{"compound": "r-BN", "space_group": "R3m", "system": "two-dimensional (2D) nanosheet, 4 layers", "method": "DFT (LDA)", "cleavage energy [J/m²]": 0.16}